Calculations on the Co9NbTa2(10-11) surface [No. 166] with DFT (r2SCAN) yield a specific surface energy of 2.7 J/m^2.